Computed values

With DFT (PBEsol), we obtain for Mo1 P4 Ta1 Ti2 (No. 25) a formation energy from the elements of -1.01 eV per atom.
With r2SCAN meta-GGA, we obtain for Ca1 Mg3 O4 (No. 65) a formation energy from the elements of -2.99 eV per atom.
Calculations on Ag1 Mg1 Sc4 (No. 123) with AM05 yield a formation energy from the elements of -0.07 eV per atom.
Calculations on Al2 Cu1 Pt3 (No. 123) with r2SCAN meta-GGA yield a formation energy from the elements of -0.82 eV per atom.
Calculations on C1 Ge1 Nb1 Zr1 (No. 187) with DFT (PBEsol) yield a formation energy from the elements of -0.76 eV per atom.
With DFT (PBEsol), we obtain for Ga1 P4 Sr2 Tl3 (No. 8) (remark: doubtful: it relaxed to a cell whose proportions differ from the given one's by over 8%) a formation energy from the elements of -0.44 eV per atom.
With r2SCAN meta-GGA, we obtain for C4 Ta2 V1 W1 (No. 25) a formation energy from the elements of -0.22 eV per atom.
With HSE06 hybrid DFT, we obtain for Ti3TaGa2C2 (P3m1) a formation energy from the elements of -0.87 eV per atom.
Calculations on Cd1 Mg2 Se2 Te1 (No. 36) with WC yield a formation energy from the elements of -0.91 eV per atom.
Calculations on Cs2 Sb2 Se1 Te3 (No. 1) with HSE06 hybrid DFT (remark: doubtful: it includes the strain energy of another functional's geometry) yield a formation energy from the elements of -0.64 eV per atom.
Calculations on Co2 Ga1 Ge1 (No. 225) with RPA@PBEsol (remark: doubtful: it includes the strain energy of another functional's geometry) yield a formation energy from the elements of -0.08 eV per atom.
With SevenNet-0 (machine-learned potential), we obtain for Hg1 Ta3 (No. 223) a formation energy from the elements of 0.14 eV per atom.